{"formula": "vacant O site near the interface of orthorhombic-phase Hf0.5Zr0.5O2(100) on amorphous SiO2", "case": "0.4 Å into the orthorhombic Hf0.5Zr0.5O2 from interface 2, at a site bonded to 1 Hf + 1 Zr", "xc": "TASK", "remark": "one site in one model; shallow levels aren't counted", "stable charge with the Fermi level at the VBM of orthorhombic Hf0.5Zr0.5O2 [e]": 2, "stable charge with the Fermi level at the CBM of orthorhombic Hf0.5Zr0.5O2 [e]": 0.00}